Calculated properties

One HF molecule in Si36N22C28H54 model of a-SiCN:H at 39 at% H was studied in r2SCAN+rVV10 (remark: not checked against measurements; the glass is a bond-switching model; for the intact gas, which may also react with the glass), where its solution energy at the lowest site (from the free gas, negative if bound, median over 5 cells) equals -0.80 eV and its solution energy at the lowest site with zero-point energy (from the free gas, negative if bound, median over 5 cells) equals -0.76 eV.
Within binary-encounter-Bethe (BEB) theory on Hartree-Fock orbitals with an ωB97M-V threshold, gaseous AlHBr (name: bromohydridoaluminium) (remark: not checked against measurements) is found to have a total electron-impact ionization cross section at 70 eV of 7.86 Å², a total electron-impact ionization cross section at 100 eV of 7.16 Å², a total electron-impact ionization cross section at 200 eV of 5.17 Å², a total electron-impact ionization cross section at 500 eV of 2.82 Å² and a total electron-impact ionization cross section at 1000 eV of 1.66 Å².
Within harmonic transition-state theory on r2SCAN+rVV10//rev-vdW-DF2, the elementary step CH3C(O)2CHC(CH)O* + O* → CH3C(O)2CHC(C)O* + OH* on Ru(10-11) (remark: the same calculation in rev-vdW-DF2 missed its lab check on barriers) is found to have a log10 of the forward rate constant in s⁻¹ (200 °C, per site at unit coverages) of -3.5, a log10 of the forward rate constant in s⁻¹ (300 °C, per site at unit coverages) of -0.6, a log10 of the forward rate constant in s⁻¹ (400 °C, per site at unit coverages) of 1.5 and a log10 of the backward rate constant in s⁻¹ (300 °C, per site at unit coverages) of -1.4.
4H-SiC (P63mc) doped with antimony to 1.0×10²¹ cm⁻³ (2.08% of the carbon sites) (periodic array of neutral dopants, site beside 4 Si (hexagonal), at the undoped r2SCAN lattice, site symmetry 3m, no spin-orbit coupling) was studied in DFT (r2SCAN) (remark: the same calculation in HSE06 missed its lab check; another form is close in energy, and other methods may prefer it; the Fermi level is uncertain), where its Fermi level above the valence band edge equals 2.542 eV.
The I3 (T2) stacking fault on (0001) in AlN in P63mc (repeated every 50 Å) was studied in DFT (r2SCAN) (remark: not checked against measurements), where its theoretical band gap narrowing equals 0.182 eV, its valence band edge relative to the perfect crystal's equals 0.049 eV and its conduction band edge relative to the perfect crystal's equals -0.133 eV.
cyclo[C(CH2CH3)CH2CH2CH2CH2CH2](ads) on Mo(321) was studied in optB88-vdW//rev-vdW-DF2 (remark: the same calculation in rev-vdW-DF2 missed its lab check), where its formation energy (against CH4(g) and H2(g)) equals 4.38 eV.
Within ωB97M-V//ωB97X-D3(BJ), the reaction IrCl(PF3)(g) + e⁻ → Ir(PF3)(g) + Cl⁻(g) (remark: not checked against measurements) is found to have a thermochemical threshold energy at 0 K of -0.14 eV.
Within rev-vdW-DF2, the Si-terminated TiSi(210) slab with CH2NH adsorbed (bulk axes b < c < a) is found to have a shortest bond from adsorbate C to surface Ti of 2.28 Å, a shortest bond from adsorbate H to surface Ti of 2.12 Å, a shortest bond from adsorbate N to surface Si of 1.86 Å, a shortest bond from adsorbate N to surface Ti of 2.12 Å, a longest C-H bond length within the adsorbate of 1.13 Å and a C-N bond length within the adsorbate of 1.43 Å.
the gas-phase dissociative electron attachment e⁻ + Htriaz → (CH3)2CHNN + NHiPr⁻ (parent molecule: 1,3-diisopropyltriazene) was studied in ωB97M-V//ωB97X-D3(BJ) (remark: not checked against measurements), where its thermochemical threshold energy at 0 K equals 1.28 eV.
A Ga atom (bonded to 5 O; 2.39 Å from the defect) at interstitial H (charge -1; as a hydroxyl; nearest metals Ga at 2.4 Å, Zn at 2.5 Å, In at 3.1 Å, Ga at 3.4 Å and Zn at 3.7 Å) in amorphous In-Ga-Zn oxide (In:Ga:Zn = 1:3:2) was studied in HSE06 on r2SCAN geometries (remark: such values missed their lab check; a learned potential made the glass; it may ionize in a larger cell; metals trap two of the electrons, and in HSE06 such forms are almost never as stable as charge +1), where its quadrupole coupling C_Q of ⁷¹Ga equals 17.9 MHz.
Within r2SCAN+rVV10, an antiparallel bilayer of PtSe2 in AbC AcB stacking (sites lettered from the bottom, anions in capitals, in an applied vertical field D/ε0, positive upward, atoms held fixed, steps are vacuum above minus below, without the applied field's own drop) (remark: not checked against measurements) is found to have an electrostatic potential step at -2 V/nm of -1922.6 mV, an electrostatic potential step at -1 V/nm of -920.7 mV, an electrostatic potential step at -0.4 V/nm of -319.9 mV, an electrostatic potential step at 0 V/nm of 80.6 mV, an electrostatic potential step at 0.4 V/nm of 481.3 mV and an electrostatic potential step at 1 V/nm of 1081.9 mV.
Randomly placed Ta vacancies in TaN in Fm-3m (5.8 per 100 lattice sites, or 12% of the Ta sites, atoms at rest, averaged over directions) was studied in r2SCAN + Kubo-Greenwood on PBEsol geometries (remark: not checked against measurements; the perfect host distorts too; part may come from the host's own distortion), where its residual resistivity equals 114 μΩ cm and its residual resistivity per defect concentration equals 20 μΩ cm per % of sites.
An O atom (neighbours In at 2.13 Å (which has 6 O), In at 2.13 Å (5 O), In at 2.21 Å (6 O), In at 2.31 Å (5 O); 2.99 Å from the defect) at an O vacancy holding one H (charge +1; as H on metal; the missing O was bonded to 4 In; nearest metals In at 2.2 Å, In at 2.2 Å, In at 2.4 Å, In at 2.6 Å and In at 3.6 Å) in a-In2O3 was studied in HSE06 on r2SCAN geometries (remark: such values missed their lab check; a learned potential made the glass; includes a lasting rearrangement of the glass; the sign means little, as η is near 1), where its quadrupole coupling C_Q of ¹⁷O equals 3.01 MHz and its field-gradient asymmetry η equals 0.92.
One impact of a neutral 48 eV Ar atom on (0001) graphite surface (incident along the normal, aimed at a point 0.1 Å from the middle of the widest gap between the top atoms, on a line that passes 1.32 Å from C at the top and 1.36 Å from C at the top, slab at 0 K, at the moment of the greatest force on the projectile) was studied in PBEsol on r2SCAN geometries (remark: not checked against measurements; one trajectory, not a mean), where its potential energy (relative to the slab at rest and the projectile far away) equals 20.60 eV.
Within ωB97M-V//ωB97X-D3(BJ), gaseous EtPO3H2 (name: ethylphosphonic acid) is found to have a O 2p share of the orbital emptied by vertical ionization of 76 %, a C 2p share of the orbital emptied by vertical ionization of 14 % and a root-mean-square radius of the orbital emptied by vertical ionization of 1.6 Å.
Ru at the Σ5 (310)[001] symmetric tilt grain boundary of Cu (fcc) (substituting for Cu, 1.24 solute atoms per nm²) was studied in LDA + Landauer transport (remark: the same calculation in r2SCAN missed its lab check on pure metals' clean boundaries; what a magnetic solute adds depends strongly on the functional; the functionals differ on the solute's moment; may not be converged; its magnetic state is unsure), where its specific resistance of one spin channel alone (spin up) equals 0.623 fΩ m² and its specific resistance of one spin channel alone (spin down) equals 0.623 fΩ m².